gas-phase reaction Sr(iPr-fmd)2 → Sr(iPr-fmd) + iPr-fmd, iPr-fmd: N,N'-diisopropylformamidinato
functional: ωB97M-V//PBE0-D3(BJ)
remark: not checked against measurements
bond dissociation energy at 298 K (as an enthalpy): 426.4 kJ/mol
Gibbs energy change on reaction at 298 K and 1 bar: 366 kJ/mol
Gibbs energy change on reaction at 500 K and 1 bar: 321 kJ/mol
Gibbs energy change on reaction at 700 K and 1 bar: 277 kJ/mol

amorphous Si3N4 with 4.3 F and 4.3 NH per nm², etch step (*N)3SiF + F2(g) → (*N)2SiF2 + *NF (F2 breaking the Si-N back bond), at the Si that starts bonded to F at 1.58, N at 1.73, N at 1.77 and N at 1.80 Å, whose 1.80 Å bond breaks, 1.16 nm² cell
functional: r2SCAN+rVV10
remark: its edge-sharing tetrahedra may be unusually reactive; one patch of a glass that a learned potential made; one site of one small amorphous model; the surface is metastable, as it has a lower form
vibrational zero-point correction to the product energy with respect to the infinitely separated reactants: 0.07 eV